Compound & Space group & Case & Functional & Remark & Result \\
\hline
the reaction SiClF2* → SiF2* + Cl* on Si-terminated NbSi2(10-12) & - & - & harmonic transition-state theory on r²SCAN+rVV10//rev-vdW-DF2 & the same calculation in rev-vdW-DF2 missed its lab check on barriers & log10 of the forward rate coefficient in s⁻¹ at 200 °C 10.7; log10 of the forward rate coefficient in s⁻¹ at 300 °C 11.0; log10 of the forward rate coefficient in s⁻¹ at 400 °C 11.2; lg(k_rev/s⁻¹) at 300 °C, site-normalised, unit coverages 7.9 \\
second transition state in the aqueous cleavage of the Si-C bond of Si(OH)3-CH(SiH3)2 (a cluster model of SiC or SiCO) by HF & - & 3 further explicit waters, etchant at 1 mol/L, associative path; at this point: Si-C breaks and 2 H transfers & B3LYP-D4/C-PCM & - & length of the Si–C bond to the leaving group 2.854 Å; imag. freq. (abs. value) 198 cm-1 \\
monoclinic HfO2 & P21/c & F on O's site next to interstitial F, in its lowest form at each charge & hybrid DFT (HSE06) & the supercell may bias an open shell's anisotropy; not checked against measurements & min eig(P_ij), elastic dipole tensor, q = -1, E_F − E_VBM = 0 (positive for expansion) 1.0 eV; intermediate principal double-force moment of the defect (elastic dipole, positive = expansive), charge -1, Fermi level at the top of the valence band 3.0 eV; maximum principal elastic dipole, charge -1, E_F − E_VBM = 0 (positive for expansion) 7.9 eV \\
the reaction Ru(tmm)(CO)3* + O* → Ru(CH2C(CH)CH2)(CO)3* + OH* on Ru(0001) & - & tmm: trimethylenemethane & harmonic transition-state theory on r²SCAN+rVV10//rev-vdW-DF2 & the same calculation in rev-vdW-DF2 missed its lab check on barriers; a ligand is bound by another atom than usual & lg(k_rev/s⁻¹) at 300 °C, site-normalised, unit coverages -2.4 \\
tetragonal (P42/nmc) ZrO2 with Y on 6.25% of the cation sites and F on 3.12% of the anion sites & - & stress-free, one quasi-random Zr30Y2O62F2 cell & HSE06 on r²SCAN+rVV10 geometries & the same calculation in r2SCAN+rVV10 missed its lab check & relative energy with respect to the ferroelectric Pca2_1 phase 31.6 meV per formula unit \\
the gas-phase dissociative electron attachment e⁻ + InClI2 → InI2 + Cl⁻ & - & - & ωB97M-V//ωB97X-D3(BJ) & not checked against measurements & thermochemical threshold at 0 K 0.05 eV \\
I41/amd TiO2 (anatase) as a freestanding (100) slab 12 cation layers thick & - & pristine surface & r²SCAN+rVV10 & not checked against measurements & interlayer spacing between cation layers 1 and 2 (numbered from the surface with the higher vacuum level) 1.625 Å; interlayer spacing between cation layers 2 and 3 (numbered from the surface with the higher vacuum level) 2.095 Å; interlayer spacing between cation layers 3 and 4 (numbered from the surface with the higher vacuum level) 1.763 Å; interlayer spacing between cation layers 4 and 5 (numbered from the surface with the higher vacuum level) 1.976 Å; interlayer spacing between cation layers 5 and 6 (numbered from the surface with the higher vacuum level) 1.825 Å; interlayer spacing between cation layers 6 and 7 (numbered from the surface with the higher vacuum level) 1.946 Å \\
monoclinic (P21/c) HfO2 with In on 6.25% of the cation sites and Ta on 6.25% of the cation sites & - & stress-free, one quasi-random Hf28In2Ta2O64 cell & HSE06 on r²SCAN+rVV10 geometries & not checked against measurements & relative energy with respect to the ferroelectric Pca2_1 phase -62.5 meV per formula unit \\
gas-phase reaction vtms → SiH(CH3)3 + C2H2 & - & vtms: vinyltrimethylsilane, SiC5H12 & optB88-vdW//PBE0-D3(BJ) & the same calculation in ωB97M-V missed its lab check on main-group barriers & activation enthalpy of an individual reaction step at 298 K 343.4 kJ/mol \\
bare Rh(111) surface & - & ordered monolayer of the phosphonic acid C12H27O3P (R-PO(OH)2 → RPO3H* + ½ H2, R = dodecyl), areal density 4.6 nm⁻², 2-molecule supercell & r²SCAN+rVV10 on rev-vdW-DF2 geometries & this kind of calculation missed its lab check; such changes were mostly too negative & ΔWF upon coating -1.75 eV \\
Sn on Mo's site in free-standing monolayer 2H-MoSe2 & - & - & rev-vdW-DF2 & a lower bound, as the guest's own compounds aren't counted; not checked against measurements & formation energy of the neutral defect (Mo-rich, Sn from α-Sn) 4.35 eV; formation energy of the neutral defect (Se-rich, Sn from α-Sn) 2.50 eV \\
complexation of aqueous [Ti(OH)4(H2O)2] by C7H6O2 to form [Ti(C7H5O2)(OH)3(H2O)2] with loss of H2O & - & ligand, in any protonation state: benzoate & ωB97M-V/SMD//B3LYP-D4 with no outer waters & not checked against measurements, and ωB97M-V/SMD's mean absolute error on binding constants is 8.1 log units & log K at 25 °C 5.1; Δ_rG° at 25 °C -28.9 kJ/mol \\
a regular Si-O bond near the interface of SiO2 on the polar faces of GaN & - & 1.3 Å into the amorphous SiO2 from interface 1, the Ga face, (0001), of GaN against SiO2, total charge 0, reaction: among the atoms of Si-O + H2, a step that breaks Ga-O and H-H and forms Ga-H and O-H & DFT (r2SCAN) & one path at one site in one model; not checked against measurements & initial-state energy relative to the isolated neutral site and gas-phase H2 -0.03 eV; relative energy of the final state (zero: separated neutral site and H2 gas molecule) 0.18 eV \\
model SiOCH: methylated a-SiO2, 2.8 Si-CH3 nm⁻², 1.4 OH nm⁻² & - & reaction [C4H7O2]* + Ru(tmm)(CO)3 → [C4H7O2]Ru(tmm)(CO)2* + CO (Ru(tmm)(CO)3 = tricarbonyl(trimethylenemethane)ruthenium) at a full inhibitor layer of butanoic acid (bound by nPrCOOH + OH* → C4H7O2* + H2O; 0.7 per nm²), surface cell area 1.45 nm², p = 10 Pa & transition-state theory on ωB97M-V//r²SCAN+rVV10 & not checked against measurements; an unconfirmed saddle; one patch of a glass that a learned potential made; the slab may have a lower form; with estimated vibrations & log10(k/s⁻¹) from the adsorbed state at 250 °C -5.0 \\
wurtzite gallium nitride & - & In_Ga defect, neutral point defects, number density 1·10²⁰ cm⁻³ & HSE06 (partly with r²SCAN force constants) + T-matrix and Boltzmann transport & the same calculation in r2SCAN missed its lab check & mean defect-induced phonon scattering rate at 1 THz 0.035 ns⁻¹; mean defect-induced phonon scattering rate at 1.5 THz 0.22 ns⁻¹; mean defect-induced phonon scattering rate at 2 THz 0.97 ns⁻¹; mean defect-induced phonon scattering rate at 3 THz 17 ns⁻¹; mean defect-induced phonon scattering rate at 4 THz 94 ns⁻¹; mean defect-induced phonon scattering rate at 6 THz 28 ns⁻¹ \\
gas-phase reaction TaEtF4 → TaHF4 + C2H4 & - & - & PBE0-D3(BJ) & not checked against measurements & enthalpy change of the reaction at 298 K 153.1 kJ/mol; entropy change of the reaction at 298 K and 1 bar 146 J/(mol K) \\
underdense amorphous InGaZnO4 of density 4.75 g/cm³ & - & O atom (bonded to 1 In, 1 Ga and 1 Zn; 3.82 Å from the defect) at interstitial H (charge -1; as H on metal; nearest metals In at 1.8 Å, Ga at 2.8 Å, In at 3.1 Å, In at 3.1 Å and Zn at 3.2 Å) & LAK on r²SCAN geometries & such values missed their lab check; a learned potential made the glass; usually not the lowest form at this charge & ¹⁷O C_Q 3.01 MHz \\
Sb replacing one Ge atom in isolated 1L puckered GeSe & - & - & rev-vdW-DF2 & not checked against measurements & formation energy when neutral (from solid Sb and diamond-structure Ge) 0.95 eV \\
a-InGaZnO (In:Ga:Zn = 5:1:3) & - & H atom (of a hydroxyl; nearest O at 0.991 and 1.78 Å; its O has Zn at 2.00 Å (which has 3 O), Zn at 2.11 Å (4 O), Zn at 2.16 Å (5 O)) at interstitial H (charge -1; as a hydroxyl; nearest metals Zn at 2.3 Å, Zn at 2.6 Å, Zn at 2.6 Å, In at 2.7 Å and Ga at 3.0 Å) & DFT (r2SCAN) & such values missed their lab check, which had only other elements; a learned potential made the glass; it may ionize in a larger cell; metals trap two of the electrons, and in HSE06 such forms are almost never as stable as charge +1 & NQCC C_Q for ²H 0.221 MHz; quadrupolar asymmetry parameter η_Q 0.05 \\
gas-phase reaction GaH2Et → GaHEt + H & - & - & r²SCAN-D4//PBE0-D3(BJ) & not checked against measurements & bond dissociation enthalpy at 298 K 325.6 kJ/mol \\
gaseous CH2ClBr & - & name: bromochloromethane & binary-encounter-Bethe (BEB) theory on Hartree-Fock orbitals with an ωB97M-V threshold & not checked against measurements & maximum total electron-impact ionization cross section 9.74 Å²; peak position of the electron-impact ionization cross section 68 eV \\
2H polytype of WSe2 (P63/mmc) with niobium replacing 12.5% of the tungsten (2.0×10²¹ dopant atoms per cm³) & - & periodically doped bulk layered solid, neutral dopants, cell held at the pristine r2SCAN+rVV10 size and shape, no spin-orbit interaction & LAK on r²SCAN+rVV10 geometries & the same calculation in HSE06 missed its lab check & hole optical mass from rigid-band filling of the pure host to the same carrier concentration 0.881 m₀; unscreened plasma energy E_p for an equal density of holes in the frozen band structure of the undoped crystal 1.78 eV \\
initially bare Cu(110), after adsorbing 8.4 H per nm² & - & reaction 1/2 H2(g) → H(surface), 0.72 nm² cell & RPBE//r²SCAN+rVV10 & r2SCAN+rVV10 missed its lab check & mean energy of reaction for building up this coverage from zero -0.03 eV; mean energy change of the reaction on going from 5.6 nm⁻² to this coverage -0.07 eV \\
a-InGaZnO (In:Ga:Zn = 2:1:2) & - & O atom (neighbours Ga at 1.83 Å (which has 4 O), Ga at 1.86 Å (3 O), Zn at 1.93 Å (4 O); 2.71 Å from the defect) at an O vacancy (charge 0; the missing O was bonded to 3 In and 1 Ga; nearest metals Ga at 1.8 Å, In at 2.0 Å, In at 2.4 Å, In at 2.5 Å and Ga at 3.5 Å) & DFT (r2SCAN) & such values missed their lab check; a learned potential made the glass & ¹⁷O C_Q 4.03 MHz; quadrupolar asymmetry parameter η_Q 0.40 \\